tungsten (space group Im3̄m, No. 229), freestanding [110]-oriented nanowire, 1.28 nm in diameter,, temperature 300 K, axial current flow, 36 atoms in the 1D unit cell by r²SCAN (remark: not checked against measurements; magnetic here, unlike the bulk, perhaps spuriously; the k-mesh may miscount a channel) => ballistic conductance G_b 7.33 G₀, ballistic electrical conductance divided by cross-section area 0.443 ×10¹⁵ S/m², per-area ballistic conductance ratio (G/A)/(G/A)_bulk 0.560, conductivity normalised by its bulk value at the same constant τ 0.133, majority-spin fraction of the ballistic conductance 50 %
AlCpI2 adsorbed on Al/Sc-terminated Al3Sc(111) by detailed balance with unit sticking on rev-vdW-DF2 (remark: this method missed its lab check on binding energies) => log10 of the rate constant for desorption in s⁻¹ at 200 °C -8.2, log10 of the rate constant for desorption in s⁻¹ at 300 °C -3.8, log10 of the rate constant for desorption in s⁻¹ at 400 °C -0.7
the reaction Al(CH3)3Br* → Al(CH3)3* + Br* on Al-terminated Al3Ti(110) by RPBE//rev-vdW-DF2 (remark: only an estimate, as no saddle converged) => energy barrier for the surface reaction from the adsorbed initial state 0.15 eV
reaction Si2* → 2 Si* on Al-terminated γ-TiAl(110) by harmonic transition-state theory on rev-vdW-DF2 (remark: this method missed its lab check on barriers; the saddle has no imaginary mode on a rigid slab) => log10 of the rate constant of the forward reaction in s⁻¹ at 200 °C 7.6, log10 of the rate constant of the forward reaction in s⁻¹ at 300 °C 8.6, log10 of the rate constant of the forward reaction in s⁻¹ at 400 °C 9.3, log10 of the reverse rate constant in s⁻¹ at 300 °C, per site at unit coverages 12.2